Calculated properties

We ran GGA-PBEsol on Li2CaMgAsPO8 [P3] and found that its volume per atom is 10.9 Å³ per atom.
We ran GGA-PBE on Co3Fe2Ni5 [P4/mmm] and found that its formation energy is 0.09 eV atom⁻¹.
We ran GGA-PBE on InAlO3 [R-3c] and found that its directionally averaged hole effective mass (harmonic mean) is 1.836 m₀, its isotropic shear modulus μ (Hill approximation) is 71.92 GPa, its isotropic Young's modulus in the Voigt–Reuss–Hill (VRH) scheme is 190.5 GPa, its elastic constant C11 is 310.7 GPa and its elastic constant C12 is 209.0 GPa.
When chromium diselenide (CrSe2) [P-3m1] (-1.5% (0001) biaxial strain) is calculated with r²SCAN, the electronic density of states near the Fermi level (within about 0.2 eV) is 0.466 states/eV per atom, the mean Fermi speed is 4.765 10⁵ m/s, the spin polarization P close to the Fermi level is 56.27 % and the largest atomic spin magnetic moment is 2.815 μB.